Formula	Case	Method	Density of states within about 0.4 eV of the Fermi level [states/eV per atom]
γ-Cu9In4	at 7.5 GPa	DFT-PBEsol	0.181